Computed values

We ran r2SCAN+rVV10 with HSE06 band edges on the Dy_Ca defect in barium calcium aluminum phosphide Ba2CaAl2P4 (C2/m) (remark: 4f levels left out) and found that its (+/0) level relative to the valence band maximum is 1.00 eV and its (+/0) level's depth below the conduction band minimum is 0.02 eV.
We ran r2SCAN+rVV10 with HSE06 band edges on the As_S defect in Al4P6S18 (C2) (on the 4c site with fractional coordinates (0.08, 0.18, 0.23)) and found that its (+/0) level relative to the valence band maximum is 1.11 eV, its (+/0) level's depth below the conduction band minimum is 2.10 eV, its (0/-) level relative to the valence band maximum is 1.28 eV and its (0/-) level's depth below the conduction band minimum is 1.93 eV.
We ran r2SCAN+rVV10 with HSE06 band edges on the H_i defect in copper magnesium tin telluride Cu2MgSnTe4 (I-42m) and found that its (+/-) level relative to the valence band maximum is 0.56 eV and its (+/-) level's depth below the conduction band minimum is 0.37 eV.
When the N_S defect in Ca2P2S6 (P2_1/c) (4e Wyckoff site, (x, y, z) = (0.08, 0.19, 0.93)) is calculated with DFT-HSE06, the (+/0) level relative to the valence band maximum is 0.68 eV, the (+/0) level's depth below the conduction band minimum is 3.54 eV, the (0/-) level relative to the valence band maximum is 1.11 eV and the (0/-) level's depth below the conduction band minimum is 3.12 eV.
When the Pb_Bi defect in Bi2O6S (C2/c) is calculated with DD-RSH-CAM, the (+/-) level relative to the valence band maximum is 1.36 eV and the (+/-) level's depth below the conduction band minimum is 3.45 eV.
When the Sb_Te defect in sodium magnesium telluride Na14Mg2Te9 (P-3) (6g (0.05, 0.69, 0.66)) is calculated with r2SCAN+rVV10 with HSE06 band edges, the (3+/+) level relative to the valence band maximum is 0.23 eV, the (3+/+) level's depth below the conduction band minimum is 2.79 eV, the (+/0) level relative to the valence band maximum is 0.61 eV, the (+/0) level's depth below the conduction band minimum is 2.42 eV, the (0/-) level relative to the valence band maximum is 1.54 eV and the (0/-) level's depth below the conduction band minimum is 1.49 eV.
When the N_Se defect in niobium selenide Nb2Se9 (P-1) (Wyckoff site 2i, x = 0.08, y = 0.84, z = 0.17) is calculated with DFT-HSE06, the (+/0) level relative to the valence band maximum is 0.41 eV, the (+/0) level's depth below the conduction band minimum is 1.07 eV, the (0/-) level relative to the valence band maximum is 1.12 eV and the (0/-) level's depth below the conduction band minimum is 0.36 eV.
We ran r2SCAN+rVV10 with HSE06 band edges on the V_Sb defect in indium aluminum antimonide InAl2Sb3 (Cc) (on the 4a site, fractional coordinates 0.13, 0.09, 0.39) and found that its (+/0) level relative to the valence band maximum is 0.45 eV, its (+/0) level's depth below the conduction band minimum is 1.17 eV, its (0/-) level relative to the valence band maximum is 0.45 eV, its (0/-) level's depth below the conduction band minimum is 1.17 eV, its (-/2-) level relative to the valence band maximum is 1.21 eV and its (-/2-) level's depth below the conduction band minimum is 0.41 eV.
We ran r2SCAN with HSE06 band edges on Mn on Al's site in BeAl2SiN4 (I-42m) and found that its (0/-) level relative to the valence band maximum is 2.98 eV and its (0/-) level's depth below the conduction band minimum is 1.71 eV.
We ran r2SCAN with HSE06 band edges on the V_B defect in Ca2SiB2O7 (P-42_1m) (remark: further charges may be stable) and found that its (2+/+) level relative to the valence band maximum is 0.18 eV, its (2+/+) level's depth below the conduction band minimum is 7.54 eV, its (+/0) level relative to the valence band maximum is 1.65 eV, its (+/0) level's depth below the conduction band minimum is 6.07 eV, its (0/-) level relative to the valence band maximum is 2.08 eV and its (0/-) level's depth below the conduction band minimum is 5.65 eV.
We ran DD-RSH-CAM on the Ga_i defect in zinc-blende GaSb and found that its (+/0) level relative to the valence band maximum is 0.98 eV and its (+/0) level's depth below the conduction band minimum is 0.00 eV.
When the V_O defect in Na8CsB21O36 (I-4) (8g (0.1, 0.79, 0.96)) is calculated with r2SCAN with HSE06 band edges (remark: further charges may be stable), the (2+/0) level relative to the valence band maximum is 3.84 eV and the (2+/0) level's depth below the conduction band minimum is 2.71 eV.